Calculated properties

formula; symmetry; case; theory; result
orthorhombic SrSc2O4; Cmcm; Pb replacing Sc, substitution level 1/12; MS-PBEl; "total spin magnetic moment of the cell 0.999 μB; highest spin moment of any atom 0.259 μB"
orthorhombic Hf2ZrRhAu2Al3; Amm2; -; PBEsol; near-Fermi-level density of states (DOS, window half-width ≈ 0.4 eV) 0.549 states/eV per atom
monoclinic RbNaMgO2; C2/c; (001) surface plane, 4.6 Å thin film; r2SCAN; ionization potential (IP) 3.4 eV
orthorhombic ScNiAl2; Cmcm; -; LDA; near-Fermi-level density of states (DOS, window half-width ≈ 0.2 eV) 0.440 states/eV per atom